Simulation summary

RbTiWO₅F (Ima2)
functional: r2SCAN
net spin moment: 0.00 Bohr magnetons per atom

YMgAg (P6̄2m)
functional: r2SCAN
G-modulus: 21 GPa
Young's modulus of elasticity: 56 GPa

Dy₃NTe₃ (P2₁/c)
functional: r2SCAN+rVV10, without spin-orbit coupling, averaged at 300 K, over all directions
average hole effective mass: 0.45 m₀

(110)-oriented FePd₆Au surface (Fm3̄m)
functional: r2SCAN
γ_surf: 1.65 J m⁻²

NdCu₃S₃ (P3̄1m)
functional: an optimally tuned hybrid
remark: 4f levels left out
calculated band gap: 1.96 eV

(110)-oriented V₅Ge₃ surface (I4/mcm)
functional: r2SCAN+rVV10
γ_surf: 2.29 J m⁻²

Co₃Si₂ (P3̄m1)
functional: r2SCAN
G-modulus: 121 GPa
Young's modulus of elasticity: 306 GPa

Al15Ge16WO48 (P312)
functional: r2SCAN
volumetric mass density: 4.43 g/cm³
energy above the lowest-energy combination of other phases: 62 meV/atom
cohesive energy Ec: 5.64 eV atom⁻¹

(310)-oriented Co₃AlSi₅ surface (C2/c), nonmagnetic calculation
functional: r2SCAN
γ_surf: 1.65 J m⁻²

(213̄0)-oriented Nb₃Te₄ surface (P6₃/m)
functional: r2SCAN
γ_surf: 0.61 J m⁻²

(110)-oriented NaErTi₂O₆ surface (Pmn2₁)
functional: r2SCAN
γ_surf: 1.31 J m⁻²

(210)-oriented NaCuTiS₃ surface (Pnma)
functional: r2SCAN
γ_surf: 0.41 J m⁻²